Calculated properties

Q: What does rev-vdW-DF2//r2SCAN+rVV10 give for MoCl5 adsorbed on a full inhibitor layer of trimethoxy(phenyl)silane (bound by SiPh(OMe)3 → SiC9H13O3* + ½ H2; 1.3 per nm²) on bare Mo(110) surface (1.54 nm² of surface per supercell) (remark: not checked against measurements)?
A: The non-dissociative adsorption energy (negative if bound) is -3.35 eV.